Computed values

1. hydroxylated α-Al₂O₃(0001) with 15.3 bridging OH/nm², reaction O-H* + SiH(NMe2)3 → O-SiH(NMe2)2* + HNMe2 (first ligand exchange), 1.37 nm² slab cell: r2SCAN+rVV10 change in the transition-state energy on including ZPE, versus separated reactants 0.05 eV, ZPE correction to the reaction energy, separated reactants → separated products -0.03 eV